ωB97M-V/C-PCM//B3LYP-D4 run on the aqueous cleavage of the B-O bond of B(OH)2-OSi(OH)3 (a cluster model of borosilicate glass) by F⁻, 3 further explicit waters, etchant at 1 mol/L, associative path (remark: this method missed its lab check) finished: Gibbs energy of the reactant complex relative to the separated reactants (25 °C) = -0.3 kJ/mol, Gibbs energy of the first transition state relative to the separated reactants (B-F forms, 25 °C) = 23.1 kJ/mol, Gibbs energy of the intermediate relative to the separated reactants (adduct, 25 °C) = -10.0 kJ/mol, Gibbs energy of the second transition state relative to the separated reactants (B-O breaks, 25 °C) = 55.1 kJ/mol, Gibbs energy of the product complex relative to the separated reactants (25 °C) = -1.2 kJ/mol